Computed values

With DFT-LDA, we obtain for HfTiGe2O8 (Imm2) a calculated band gap of 1.57 eV.